1. LaAuCuGa2 in P4/nmm, +0.5% biaxial strain parallel to (001): GGA-PBEsol average volume per atom 19.0 Å^3/atom